DFT results

* amorphous 2:1:3 indium-gallium-zinc oxide, Ga atom (bonded to 5 O; to 4 O without the defect; 3.85 Å from the defect) at interstitial H (charge -1; as H on metal; nearest metals Zn at 1.7 Å, Zn at 1.9 Å, Zn at 2.5 Å, Zn at 2.8 Å and Zn at 3.1 Å): LAK on r²SCAN geometries (remark: such values missed their lab check; a learned potential made the glass; usually not the lowest form at this charge; includes a lasting rearrangement of the glass) ⁷¹Ga QCC (C_Q) -7.8 MHz
* reaction NiCp2(g) + 10 HCOOH(g) → Ni(s) + 20 CO(g) + 15 H2(g): rev-vdW-DF2 (remark: this method missed its lab check, putting depositions too far uphill) electronic reaction energy ΔEr 22.44 eV, thermodynamic driving force as ΔG of reaction at 200 °C, each gas at 1 bar 2.60 eV, thermodynamic driving force as ΔG of reaction at 300 °C, each gas at 1 bar -0.71 eV, thermodynamic driving force as ΔG of reaction at 400 °C, each gas at 1 bar -4.04 eV
* monoclinic hafnium oxide (P21/c), substitutional Ba on the Hf site paired with substitutional S on the O site (BaHf–SO), in its lowest form at each charge: HSE06 (remark: not checked against measurements) ΔE^f (q = -2, EF = Ev, hydrostatic, ΔV/V0 = -1.5%) 439 meV, ΔE^f (q = -2, EF = Ev, hydrostatic, ΔV/V0 = +1.5%) -452 meV, E_form(ε_biax = -2%) − E_form(ε_biax = 0), (001) plane, q = -2, EF = EV 1461 meV, E_form(ε_biax = +2%) − E_form(ε_biax = 0), (001) plane, q = -2, EF = EV -1301 meV, change in defect formation energy at -1% strain under uniaxial stress along [100], charge state -2, Fermi level at the VBM 182 meV, change in defect formation energy at +1% strain under uniaxial stress along [100], charge state -2, Fermi level at the VBM -201 meV
* amorphous In-Zn-O with In:Zn = 1:2, O atom (bonded to 1 In and 3 Zn; 3.54 Å from the defect) at interstitial H (charge +1; as a hydroxyl; nearest metals Zn at 2.4 Å, Zn at 2.5 Å, Zn at 2.6 Å, Zn at 2.7 Å and In at 2.7 Å): r2SCAN (remark: such values missed their lab check; a learned potential made the glass) oxygen-17 quadrupolar coupling C_Q -1.55 MHz, electric-field-gradient (EFG) asymmetry η 0.89